formula; space group; system; functional; result
C12H14N4O6Zn; #2; -; r2SCAN+D3(BJ); longest Zn–X distance (X = first-shell neighbor) 2.111 angstrom
Zr2Zn3Al3; #47; -0.75% biaxial strain in the (100) plane; DFT-r2SCAN; "longest Zn–X distance (X = first-shell neighbor) 2.869 angstrom; relative change in the (100) interplanar spacing 0.438 %"
Ta2OsIr2NiZn2; #21; at 5 GPa; DFT-r2SCAN; "longest Zn–X distance (X = first-shell neighbor) 2.956 angstrom; volume change -1.884 %"
Mg2HgZnS4; #8; +3% biaxial strain in the (010) plane; DFT-HSE06; "longest Zn–X distance (X = first-shell neighbor) 2.394 angstrom; relative change in the (010) interplanar spacing -2.405 %"
MgZn3STe3; #38; +2% uniaxial strain along [100]; DFT-HSE06; "longest Zn–X distance (X = first-shell neighbor) 2.694 angstrom; average Poisson strain -0.566 %"
Cd3Zn3SeTe5; P2/m; at 6 GPa; DFT-r2SCAN; "longest Zn–X distance (X = first-shell neighbor) 2.938 angstrom; volume change -9.066 %"
Cu4ZnHgGe2S2Se6; #8; +1.5% biaxial strain in the (001) plane; DFT-r2SCAN; "longest Zn–X distance (X = first-shell neighbor) 2.519 angstrom; relative change in the (001) interplanar spacing -1.214 %"
Zn2SnGeN4; #31; +2.25% biaxial strain in the (010) plane; DFT-HSE06; "longest Zn–X distance (X = first-shell neighbor) 2.102 angstrom; relative change in the (010) interplanar spacing -1.526 %"
C6H16ClIN2Zn; #15; at 1 GPa; r2SCAN+D3(BJ); "longest Zn–X distance (X = first-shell neighbor) 2.211 angstrom; volume change -7.194 %"
Ag2Zn5Al; Pbam; +1% biaxial strain in the (010) plane; DFT-r2SCAN; "longest Zn–X distance (X = first-shell neighbor) 2.871 angstrom; relative change in the (010) interplanar spacing -1.083 %"
Zn7Cu; #69; -3% biaxial strain in the (010) plane; DFT-r2SCAN; "longest Zn–X distance (X = first-shell neighbor) 2.767 angstrom; relative change in the (010) interplanar spacing 3.076 %"
ordered Mg0.5Zn0.5O; #12; at 4 GPa; DFT-r2SCAN; "longest Zn–X distance (X = first-shell neighbor) 2.132 angstrom; volume change -2.078 %"